* CH₃N(CH)NH₂ on the (111) surface of rhodium: rev-vdW-DF2 shortest bond from adsorbate C to surface Rh 2.00 Å, shortest bond from adsorbate N to surface Rh 2.09 Å, C-N bond length within the adsorbate 1.48 Å, N-N bond length within the adsorbate 1.49 Å